[r²SCAN] Pd2Pt2Se (Cmcm): density = 12.77 g/cc, energy relative to competing phases = 69 meV per atom, atomization energy per atom = 4.54 eV/atom, electronic density of states at the Fermi level N(EF) = 0.99 per eV per atom
[GGA-PBEsol] ZrGeSb (Pnma): cell volume per atom = 20.7 Å3/atom
[r2SCAN+rVV10] BaInGeH (P3m1): density = 5.76 g/cc, energy relative to competing phases = -34 meV per atom, atomization energy per atom = 3.41 eV/atom
[r²SCAN] CrIr (Pmma), treated as non-magnetic: cell volume per atom = 12.8 Å3/atom
[VASP (PBEsol with hybrid band edges)] WSe2 with 10^17.6 niobium dopant atoms per cubic centimetre, synthesized at 650 °C with the anion share set to 0.3 (remark: an upper limit): common logarithm of the compensating charge per cubic centimetre = 12
[GGA-PBE] CsLiPt3Ga4 (P4/mmm): formation enthalpy = -0.49 eV/atom
[r2SCAN+rVV10] Yb3Cu2Te4 (F-43m): formation enthalpy = -1.23 eV/atom
[r²SCAN] Sr7Ni5Ga2O20 (C2): formation enthalpy = -2.09 eV/atom